Simulation summary

Calculations on a surface W atom (bonded to 10 W, and to F of the adsorbate; 0.1 Å above the adsorbate-free surface's top heavy atom; one of 3 alike) beside intact adsorbed SiF4 on adsorbate-free W (110) facet (coverage 0.88 per nm²) with r2SCAN on r2SCAN+rVV10 geometries (remark: partly dissociated, with a bond stretched by over 18%; at best metastable, as a reacted form is lower) yield a Bader charge on W in the ground state of 0.32 e, a Bader charge on W in the core-hole state, including the charge of the hole of -0.24 e and a max–min spread in initial-state W 4f7/2 chemical shifts among like atoms of 0.25 eV.